First-principles data

- ordered AlAs$_{0.5}$Sb$_{0.5}$ (No. 26): LDA heat of formation -0.29 eV atom⁻¹
- Al3 La3 Si1 (No. 44), (0 1 0) face, film 11.0 angstroms in thickness: LDA (remark: doubtful: it includes the strain energy of another functional's geometry) surface energy σ 1.23 J m⁻²
- Al4 Ta1 Ti1 (No. 63), scandium incorporated on the titanium sublattice ($\mathrm{Sc_{Ti}}$), 1 of 6 replaced: HSE06 DOS within ~0.4 eV of E$_{F}$ 0.311 states/eV per atom
- Cd1 Eu1 Sn1 (No. 186): HSE06 total magnetic moment per atom 2.35 μB/atom
- Ca2Al2O5 (Ima2), Ta substituting for Al (4-fold site), 1 in 8: DD-r2SCANH (remark: doubtful) calculated largest spacing between adjacent energy levels near the Fermi level 3.922 eV
- Ca2 In1 Zn3 (No. 8), (0 1 0) face, film 4.5 angstroms in thickness: PBEsol WF 3.37 eV
- Ge4 Ni1 Ru1 (No. 140), gallium incorporated on the germanium sublattice ($\mathrm{Ga_{Ge}}$), 12.5% Ga doping: r2SCAN unit-cell parameter a 5.884 Å, unit-cell edge length c 10.43 Å, average of the 6 shortest interatomic distances from the doping site 2.588 Å, atomic volume change ΔΩ/Ω$_{0}$ 0.173 %
- Co3Ni5Ge8 (Pm): HSE12 DOS within ~0.4 eV of E$_{F}$ 0.196 states/eV per atom